Computed values

Q: What does transition-state theory with Eckart tunneling on PBE0-D3(BJ)//ωB97X-D3(BJ) give for the insertion WF6(g) + SiHCl(g) → W(SiHClF)F5(g) (remark: the same calculation in ωB97M-V missed its lab check on rates; may be far slower at low pressure)?
A: The log10 of the rate constant in cm³ molecule⁻¹ s⁻¹ (100 °C, high-pressure limit) is -16.4, the log10 of the rate constant in cm³ molecule⁻¹ s⁻¹ (200 °C, high-pressure limit) is -15.8, the log10 of the rate constant in cm³ molecule⁻¹ s⁻¹ (300 °C, high-pressure limit) is -15.4 and the log10 of the rate constant in cm³ molecule⁻¹ s⁻¹ (400 °C, high-pressure limit) is -15.1.